Crystal  Case  Functional  Remark  Lower limit of log10 of the uptake rate on TiN(100) over that on Si3N4 at 350 °C  Upper limit of log10 of the uptake rate on TiN(100) over that on Si3N4 at 350 °C
bare TiN(100) versus amorphous Si3N4 with 4.3 NH2 and 4.3 NH per nm²  initial uptake of RuO4 after the inhibitor butylamine (100 Pa; a layer with a one-molecule gap in each cell wherever it stays), precursor at 10 Pa  transition-state theory on optB88-vdW//r²SCAN+rVV10 (no better than guessing on published processes)  r2SCAN+rVV10 missed its lab check on sticking probabilities; first steps on ideal surfaces, not a film's selectivity; one patch of a glass that a learned potential made; the limits are for a further step that takes 1 s or no time; the slab has a lower form; this approach missed its lab check on selectivity; uptake on Si3N4 is rough; uptake on TiN(100) is rough  6.7  8.4